Computed values

* ligand-exchange pathway from TaH(CH$_{3}$)$_{2}$Cl$_{2}$ + SiH$_{4}$ to TaH$_{2}$(CH$_{3}$)Cl$_{2}$ + SiH$_{3}$CH$_{3}$ in the gas phase: transition-state theory with Eckart tunneling on PBE0-D3(BJ)//ωB97X-D3(BJ) (remark: not checked against measurements) log10 of the bimolecular rate constant in cm³/(molecule·s) at 100 °C (high-pressure limit) -26.1, log10 of the bimolecular rate constant in cm³/(molecule·s) at 200 °C (high-pressure limit) -23.6, log10 of the bimolecular rate constant in cm³/(molecule·s) at 300 °C (high-pressure limit) -22.0, log10 of the bimolecular rate constant in cm³/(molecule·s) at 400 °C (high-pressure limit) -20.8
* the gas-phase protolysis WO2(NH2)Cl + NH3 → WO2(NH2)2 + HCl: transition-state theory with Eckart tunneling on r2SCAN-D4//ωB97X-D3(BJ) (remark: the same calculation in ωB97M-V missed its lab check on rates) log10 of the bimolecular rate constant in cm³/(molecule·s) at 100 °C (high-pressure limit) -20.4, log10 of the bimolecular rate constant in cm³/(molecule·s) at 200 °C (high-pressure limit) -19.0, log10 of the bimolecular rate constant in cm³/(molecule·s) at 300 °C (high-pressure limit) -18.0, log10 of the bimolecular rate constant in cm³/(molecule·s) at 400 °C (high-pressure limit) -17.2
* protonolysis channel of the gas-phase Ga(C$_{2}$H$_{5}$)$_{3}$ + CH$_{3}$C(O)OH reaction leading to Ga(CH$_{3}$C(O)O)(C$_{2}$H$_{5}$)$_{2}$ + C$_{2}$H$_{6}$: transition-state theory with Eckart tunneling on PW6B95-D3(BJ)//ωB97X-D3(BJ) (remark: the same calculation in ωB97M-V missed its lab check on rates; overstated, as the saddle lies below the reactants) log10 of the bimolecular rate constant in cm³/(molecule·s) at 100 °C (high-pressure limit) -11.5, log10 of the bimolecular rate constant in cm³/(molecule·s) at 200 °C (high-pressure limit) -12.3, log10 of the bimolecular rate constant in cm³/(molecule·s) at 300 °C (high-pressure limit) -12.8, log10 of the bimolecular rate constant in cm³/(molecule·s) at 400 °C (high-pressure limit) -13.2
* protonolysis reaction SiH$_{2}$Cl$_{2}$(g) + CH$_{3}$CH$_{2}$OH(g) → SiH$_{2}$ClOCH$_{2}$CH$_{3}$(g) + HCl(g): transition-state theory with Eckart tunneling on PBE0-D3(BJ)//ωB97X-D3(BJ) (remark: the same calculation in ωB97M-V missed its lab check on rates; part of the path wasn't followed, so the barrier may be higher) log10 of the bimolecular rate constant in cm³/(molecule·s) at 100 °C (high-pressure limit) -18.9, log10 of the bimolecular rate constant in cm³/(molecule·s) at 200 °C (high-pressure limit) -18.1, log10 of the bimolecular rate constant in cm³/(molecule·s) at 300 °C (high-pressure limit) -17.5, log10 of the bimolecular rate constant in cm³/(molecule·s) at 400 °C (high-pressure limit) -17.1
* Rh(C$_{2}$H$_{4}$)(acac) + CH$_{4}$ → RhH(C$_{2}$H$_{4}$)(acac)(CH$_{3}$) (gas phase, oxidative addition), acac: acetylacetonate: transition-state theory with Eckart tunneling on PW6B95-D3(BJ)//ωB97X-D3(BJ) (remark: the same calculation in ωB97M-V missed its lab check on rates; overstated, as the saddle lies below the reactants; may be far slower at low pressure) log10 of the bimolecular rate constant in cm³/(molecule·s) at 100 °C (high-pressure limit) -14.1, log10 of the bimolecular rate constant in cm³/(molecule·s) at 200 °C (high-pressure limit) -13.9, log10 of the bimolecular rate constant in cm³/(molecule·s) at 300 °C (high-pressure limit) -13.7, log10 of the bimolecular rate constant in cm³/(molecule·s) at 400 °C (high-pressure limit) -13.6
* gas-phase ligand exchange TiH(N(CH3)2)2Cl + SiH4 → TiH2(N(CH3)2)2 + SiH3Cl: transition-state theory with Eckart tunneling on ωB97M-V//ωB97X-D3(BJ) (remark: not checked against measurements; a lower saddle may exist; one step's saddle wasn't found in DFT) log10 of the bimolecular rate constant in cm³/(molecule·s) at 100 °C (high-pressure limit) -31.3, log10 of the bimolecular rate constant in cm³/(molecule·s) at 200 °C (high-pressure limit) -27.6, log10 of the bimolecular rate constant in cm³/(molecule·s) at 300 °C (high-pressure limit) -25.2, log10 of the bimolecular rate constant in cm³/(molecule·s) at 400 °C (high-pressure limit) -23.5
* gas-phase ligand exchange Sn(CH3)4 + Si(CH3)3(N(CH3)2) → Sn(N(CH3)2)(CH3)3 + Si(CH3)4: transition-state theory with Eckart tunneling on ωB97M-V//ωB97X-D3(BJ) (remark: not checked against measurements) log10 of the bimolecular rate constant in cm³/(molecule·s) at 100 °C (high-pressure limit) -46.5, log10 of the bimolecular rate constant in cm³/(molecule·s) at 200 °C (high-pressure limit) -40.4, log10 of the bimolecular rate constant in cm³/(molecule·s) at 300 °C (high-pressure limit) -36.3, log10 of the bimolecular rate constant in cm³/(molecule·s) at 400 °C (high-pressure limit) -33.4
* the gas-phase ligand exchange SiH(CH3)3 + SiH3N(CH3)2 → SiH(CH3)2(N(CH3)2) + SiH3CH3: transition-state theory with Eckart tunneling on ωB97M-V//ωB97X-D3(BJ) (remark: not checked against measurements) log10 of the bimolecular rate constant in cm³/(molecule·s) at 100 °C (high-pressure limit) -42.8, log10 of the bimolecular rate constant in cm³/(molecule·s) at 200 °C (high-pressure limit) -37.2, log10 of the bimolecular rate constant in cm³/(molecule·s) at 300 °C (high-pressure limit) -33.6, log10 of the bimolecular rate constant in cm³/(molecule·s) at 400 °C (high-pressure limit) -31.0
* homogeneous gas reaction HfF$_{4}$ + GeH$_{3}$ → HfF$_{3}$ + GeH$_{3}$F (abstraction route): transition-state theory with Eckart tunneling on CCSD(T)//ωB97X-D3(BJ) (remark: not checked against measurements; strong spin-orbit coupling is left out; its basis overbinds saddles with such heavy atoms, so the barrier is probably too low) log10 of the bimolecular rate constant in cm³/(molecule·s) at 100 °C (high-pressure limit) -27.8, log10 of the bimolecular rate constant in cm³/(molecule·s) at 200 °C (high-pressure limit) -24.0, log10 of the bimolecular rate constant in cm³/(molecule·s) at 300 °C (high-pressure limit) -21.8, log10 of the bimolecular rate constant in cm³/(molecule·s) at 400 °C (high-pressure limit) -20.4
* protonolysis channel of the gas-phase Ga(CH$_{3}$)$_{3}$ + HN(CH$_{3}$)$_{2}$ reaction leading to Ga(N(CH$_{3}$)$_{2}$)(CH$_{3}$)$_{2}$ + CH$_{4}$: transition-state theory with Eckart tunneling on PW6B95-D3(BJ)//ωB97X-D3(BJ) (remark: the same calculation in ωB97M-V missed its lab check on rates) log10 of the bimolecular rate constant in cm³/(molecule·s) at 100 °C (high-pressure limit) -22.6, log10 of the bimolecular rate constant in cm³/(molecule·s) at 200 °C (high-pressure limit) -21.0, log10 of the bimolecular rate constant in cm³/(molecule·s) at 300 °C (high-pressure limit) -19.9, log10 of the bimolecular rate constant in cm³/(molecule·s) at 400 °C (high-pressure limit) -19.1
* gas-phase ligand swap V(N(CH$_{3}$)$_{2}$)4 + SiH$_{2}$Cl$_{2}$ → V(N(CH$_{3}$)$_{2}$)3Cl + SiH$_{2}$ClN(CH$_{3}$)$_{2}$: transition-state theory with Eckart tunneling on r2SCAN-D4//ωB97X-D3(BJ) (remark: not checked against measurements; part of the path wasn't followed, so the barrier may be higher) log10 of the bimolecular rate constant in cm³/(molecule·s) at 100 °C (high-pressure limit) -20.7, log10 of the bimolecular rate constant in cm³/(molecule·s) at 200 °C (high-pressure limit) -19.7, log10 of the bimolecular rate constant in cm³/(molecule·s) at 300 °C (high-pressure limit) -19.0, log10 of the bimolecular rate constant in cm³/(molecule·s) at 400 °C (high-pressure limit) -18.5
* the gas-phase ligand exchange WH2Cp2 + Al(C2H5)3 → WH(C2H5)Cp2 + AlH(C2H5)2: transition-state theory with Eckart tunneling on ωB97M-V//ωB97X-D3(BJ) (remark: not checked against measurements) log10 of the bimolecular rate constant in cm³/(molecule·s) at 100 °C (high-pressure limit) -37.7, log10 of the bimolecular rate constant in cm³/(molecule·s) at 200 °C (high-pressure limit) -33.1, log10 of the bimolecular rate constant in cm³/(molecule·s) at 300 °C (high-pressure limit) -30.1, log10 of the bimolecular rate constant in cm³/(molecule·s) at 400 °C (high-pressure limit) -28.0
* gas-phase conversion of the N,N'-dimethylacetamidinate complex Rh(Me-amd)(CO)$_{2}$ to RhH(Me-amd)(GeH$_{3}$)(CO)$_{2}$ by oxidative addition of GeH$_{4}$, Me-amd: N,N'-dimethylacetamidinate: transition-state theory with Eckart tunneling on ωB97M-V//ωB97X-D3(BJ) (remark: this method missed its lab check on rates; may be far slower at low pressure) log10 of the bimolecular rate constant in cm³/(molecule·s) at 100 °C (high-pressure limit) -19.6, log10 of the bimolecular rate constant in cm³/(molecule·s) at 200 °C (high-pressure limit) -18.3, log10 of the bimolecular rate constant in cm³/(molecule·s) at 300 °C (high-pressure limit) -17.5, log10 of the bimolecular rate constant in cm³/(molecule·s) at 400 °C (high-pressure limit) -16.9
* the gas-phase protolysis Al(CH3CH(CH3)O)(CH3)2 + PH3 → Al(CH3)2(PH2) + CH3CH(CH3)OH: transition-state theory with Eckart tunneling on CCSD(T)//ωB97X-D3(BJ) (remark: the same calculation in ωB97M-V missed its lab check on rates) log10 of the bimolecular rate constant in cm³/(molecule·s) at 100 °C (high-pressure limit) -25.5, log10 of the bimolecular rate constant in cm³/(molecule·s) at 200 °C (high-pressure limit) -23.0, log10 of the bimolecular rate constant in cm³/(molecule·s) at 300 °C (high-pressure limit) -21.4, log10 of the bimolecular rate constant in cm³/(molecule·s) at 400 °C (high-pressure limit) -20.2
* gas-phase ligand exchange AlF3 + Si(CH3)3(N(CH3)2) → Al(N(CH3)2)F2 + SiF(CH3)3: transition-state theory with Eckart tunneling on PBE0-D3(BJ)//ωB97X-D3(BJ) (remark: not checked against measurements; overstated, as the saddle lies below the reactants; the pair may be trapped as a complex) log10 of the bimolecular rate constant in cm³/(molecule·s) at 100 °C (high-pressure limit) -9.9, log10 of the bimolecular rate constant in cm³/(molecule·s) at 200 °C (high-pressure limit) -11.0, log10 of the bimolecular rate constant in cm³/(molecule·s) at 300 °C (high-pressure limit) -11.8, log10 of the bimolecular rate constant in cm³/(molecule·s) at 400 °C (high-pressure limit) -12.4
* the gas-phase protolysis SiH2ClCH3 + H2 → SiH3Cl + CH4: transition-state theory with Eckart tunneling on CCSD(T)//ωB97X-D3(BJ) (remark: the same calculation in ωB97M-V missed its lab check on rates) log10 of the bimolecular rate constant in cm³/(molecule·s) at 100 °C (high-pressure limit) -52.3, log10 of the bimolecular rate constant in cm³/(molecule·s) at 200 °C (high-pressure limit) -44.0, log10 of the bimolecular rate constant in cm³/(molecule·s) at 300 °C (high-pressure limit) -38.5, log10 of the bimolecular rate constant in cm³/(molecule·s) at 400 °C (high-pressure limit) -34.6